{"compound": "neutral complex [Ta(C₉H₆NO)(OH)₄] in water", "system": "octahedral, singlet, ligand bound by 1 phenolic O and 1 ring N; ligand, in any protonation state: 8-hydroxyquinolinate", "method": "B3LYP-D4/C-PCM with 12 explicit outer waters", "mean Ta–OAr bond length [Å]": 2.054, "average Ta–N(ring) bond length [Å]": 2.350, "mean bond length ⟨Ta–OH⟩ [Å]": 1.951, "number of hydrogen bonds donated to outer-sphere water molecules": 4, "number of H-bonds accepted by the solute from the outer waters": 4}
{"compound": "amorphous In-Ga-Zn-O (In:Ga:Zn = 2:1:3)", "system": "In atom (with a share of the trapped electrons; neighbours O at 2.12, 2.14, 2.14 and 2.25 Å; nearest metal In at 3.18 Å; 2.01 Å from the defect) at an O vacancy (charge 0; the missing O was bonded to 3 In; nearest metals In at 1.9 Å, In at 2.0 Å, In at 2.6 Å, Ga at 2.7 Å and Ga at 3.2 Å)", "method": "r²SCAN", "remark": "such values missed their lab check, which had only other elements; a learned potential made the glass; the sign means little, as η is near 1", "QCC C_Q for In-115 [MHz]": 74, "asymmetry η_Q of the quadrupole coupling tensor": 0.95}
{"compound": "OH-terminated amorphous InGaZnO₄ (6.9 OH/nm²)", "system": "reaction O-SiCl3* + H2O → O-SiCl2(OH)* + HCl (co-reactant's ligand exchange; following O-H* + SiCl4 → O-SiCl3* + HCl; the grafted Si is bonded to one O of the surface), A = 1.16 nm² per surface cell", "method": "r²SCAN+rVV10", "remark": "one patch of a glass that a learned potential made", "interatomic distance of the newly created Si-O bond in the reaction product [Å]": 1.63, "interatomic distance of the newly created H-O bond in the reaction product [Å]": 0.97}
{"compound": "quartz (silicon(IV) oxide)", "space_group": "P3₂21, no. 154", "system": "C(Si)-Va(O) associate, total magnetic moment 0 μB for q = -2 and 1 μB for q = -3, metastable configuration at q = -2", "method": "DD-r²SCAN", "remark": "it has rearranged away from the named sites; an unsure charge correction; one vibration describes it poorly; from an extrapolated curve; such barriers missed their lab check, and real ones can be far lower", "nonradiative electron capture barrier in the Marcus approximation, charge state -2 before capture [eV]": 0.37}
{"compound": "amorphous form of Ga₂O₃", "system": "O atom (bonded to 2 Ga; 3.05 Å from the defect) at an O vacancy holding one H (charge -1; as H on metal; the missing O was bonded to 3 Ga; nearest metals Ga at 1.6 Å, Ga at 1.9 Å, Ga at 2.1 Å, Ga at 3.2 Å and Ga at 3.4 Å)", "method": "r²SCAN", "remark": "such values missed their lab check; a learned potential made the glass; metals trap two of the electrons", "electric quadrupole coupling constant C_Q of the O-17 nucleus [MHz]": -6.15, "asymmetry η_Q of the quadrupole coupling tensor": 0.53}
{"compound": "monoclinic HfO2", "space_group": "P21/c", "system": "interstitial Ag, charge 0, spin 1/2, about C1 symmetry, nucleus: O with 4 Hf at 2.11 to 2.32 Å, 2.9 Å from the atom with the most spin", "method": "PBEsol on HSE06 geometries", "remark": "this charge is never the stable one", "¹⁷O Fermi contact term [MHz]": -8.24, "¹⁷O anisotropic HFCC A_aniso (A∥ = A_iso + 2A_aniso) [MHz]": -6.43, "¹⁷O NQCC [MHz]": 0.43, "Voronoi spin population of the atom [electrons]": 0.059}
{"compound": "nickel disilicide (NiSi₂)", "space_group": "Fm-3m, no. 225", "system": "Nb(Ni) center", "method": "r²SCAN", "Nb Bader charge [e]": 0.54, "local magnetic moment on Nb [μB]": 0.58, "relaxation volume ΔV_rel [Å³]": 15.8, "shortest Nb-Si interatomic distance [Å]": 2.49}
{"compound": "third intermediate in the aqueous oxidation of the Al-P bond of AlCl2(H2O)-PH2 (a cluster model of AlP) by H2O2", "system": "3 further explicit waters, etchant at 1 mol/L, multistep oxidation; at this point: with the bond whole and a new group other than water on the metal", "method": "B3LYP-D4/C-PCM", "distance between the central Al and the leaving P [Å]": 2.579}
{"compound": "reaction Co(tmeda)Cl2* → Co(CH3N(CH3)CH2CHN(CH3)CH3)Cl2* + H* on Si-terminated CoSi2(111) precovered with 16.1 Si per nm²", "system": "1.49 nm² cell, tmeda: tetramethylethylenediamine", "method": "r²SCAN+rVV10//rev-vdW-DF2", "remark": "the same calculation in rev-vdW-DF2 missed its lab check on clean surfaces' barriers; only an estimate, as no saddle converged; a reactant or product has no intact minimum", "apparent activation energy relative to the gas-phase reactant [eV]": -0.86}
{"compound": "a Ga dangling bond (backed by two As and one O) near the interface of Al2O3 on cation-terminated In0.5Ga0.5As(001)", "system": "0.5 Å into the In0.5Ga0.5As from interface 2, the lower cation-terminated (001) face of In0.5Ga0.5As against Al2O3, total charge 0, reaction: among the atoms of Ga-H + H′2, a step that breaks In-H and H-H and forms Ga-H, In-O and H-H", "method": "HISS", "remark": "one path at one site in one model; a more direct path may be much lower; not checked against measurements", "transition-state energy E_TS referenced to the isolated neutral passivated dangling bond and H₂(g) [eV]": 1.09}
{"compound": "RhCl3 adsorbed on Si-terminated MnP-type RhSi(011) (axes b < a < c) precovered with 7.6 CH3 per nm²", "system": "1.58 nm² cell", "method": "optB88-vdW//rev-vdW-DF2", "remark": "the same calculation in rev-vdW-DF2 missed its lab check on clean surfaces; the layer rearranges into a higher form than its reference, and a lower one may exist; the search may have missed a lower arrangement of the layer", "adsorption energy (negative values indicate binding) [eV]": -2.36}
{"compound": "amorphous SiOCN with 11 at.% H (Si₄₀O₄₀N₁₈C₁₀H₁₄ model)", "system": "reaction Si-O + HBr → Si-Br + H-O of one molecule with one Si-O bond, at a typical Si–O–Si linkage of 120°, breaking bond 1.64 Å, target Si bonded to 2 O and 2 C, leaving O to 2 Si", "method": "r²SCAN+rVV10", "remark": "the glass is a bond-switching model", "ΔZPE of the pre-reaction complex (vs. free molecule + bare glass) [eV]": 0.07, "change in zero-point energy on reaction (from the free molecule and the empty glass) [eV]": 0.16}